We ran BLYP on CuPdScSn (F4̄3m) and found that its density of states N(E) averaged over approximately E_F ± 0.2 eV is 0.374 states/eV per atom and its average electron speed at the Fermi level is 5.547 10⁵ m/s.
We ran HISS on the Ca₄LaSe₅(001) surface (I4/mmm) (14.8 Å thick) and found that its calculated bandgap is 0.00 eV.